Cmce CoGe2(111) on Fm-3m Cu(110) by r²SCAN+rVV10 -> work of separation (WoS) 2.84 J/m^2, minimum interfacial distance 2.40 Å, work function of CoGe2 minus that of Cu 0.434 eV
Zr5Si3 on a CdTe(001) substrate by DFT (r2SCAN) -> interface energy 0.317 J/m^2
Mn5Si3-type Zr5Si3 [P63/mcm] by DFT (r2SCAN) -> shear elastic modulus 89 GPa, Young's modulus 218 GPa; vs experiment: Young's modulus = 220 GPa
Fm-3m HoTe(100) on P-4m2 AlGaAs2(100) [zincblende (110)] by r²SCAN+rVV10 -> minimum interfacial distance 2.67 Å, dipole-induced potential shift at the interface -1.42 eV
a-ZrO2 covered by Cr3Ca by r²SCAN with HSE06 band edges (remark: a learned potential made the glass; doubtful) -> hole barrier height 4.36 eV
TaB2(0001)/NbGa3(001) stack by r²SCAN+rVV10 -> work of separation (WoS) 4.62 J/m^2, minimum interfacial distance 2.62 Å, work function of TaB2 minus that of NbGa3 0.465 eV
monoclinic HfZrO4(102) [ferroelectric hafnia (210)]/BaTiSi3O9(11-20) stack by r²SCAN+rVV10 -> minimum interfacial distance 1.61 Å
GaAs/In0.1875Al0.25Ga0.5625As0.5P0.5 on GaAs(001) by HSE06+SOC -> conduction band lineup (In0.1875Al0.25Ga0.5625As0.5P0.5 measured from GaAs) 0.325 eV, valence band lineup (GaAs measured from In0.1875Al0.25Ga0.5625As0.5P0.5) 0.334 eV, calculated band gap Eg of GaAs 1.30 eV, calculated band gap Eg of In0.1875Al0.25Ga0.5625As0.5P0.5 1.96 eV